Simulation summary

Formula, Symmetry, Case, observed, Method, Remark, Result
Ti4IrAg, P4/mmm, at 8 GPa, -, LDA, -, electronic density of states near the Fermi level (within about 0.2 eV) 0.528 states/eV per atom
monoclinic Rb₂GeSeTe, P2₁/m, -, -, GGA-PBEsol, -, bulk modulus B 14 GPa
trigonal ordered In₀.₂₅Ga₀.₅Al₀.₂₅P, P3m1, -, -, PBEsol+SOC, doubtful: it includes the strain energy of another functional's geometry, E_f -0.37 eV/atom
orthorhombic ZrNb₂C₂, Immm, -, -, r²SCAN, -, frequency of the lowest Γ-point optical mode (negative values denote imaginary frequencies) 166.0 cm-1
tetragonal Ti₂PdFeZn₂In₂, P4̄m2, -, -, GGA-PBEsol, -, electronic density of states near the Fermi level (within about 0.2 eV) 0.381 states/eV per atom; spin polarisation of the electronic states near the Fermi level -33.94 %; G_H 31.63 GPa; Young's modulus (Voigt–Reuss–Hill average) 87.64 GPa; single-crystal elastic constant C11 204.5 GPa; single-crystal elastic constant C12 53.93 GPa
HfNbV2N4, P3m1, -, -, HSE, -, computed energy gap 0.00 eV
tetragonal MgSrZnN₂, I4mm, -, -, HSE, -, computed energy gap 0.83 eV
GaAs, -, -, formation enthalpy = -0.368 eV/atom (298 K), RPA@r²SCAN, -, E_f -0.44 eV/atom